PET-OMat-S (machine-learned potential) predicts that the (001) surface of PtAg2 (P2/m) (12.3 Å film) has a surface energy per unit area of 1.04 J/m^2. MACE-MPA-0 (machine-learned potential) predicts that Mn5Ge(100) (Cmmm) (film 5.6 angstroms in thickness) has a surface energy per unit area of 2.25 J/m^2.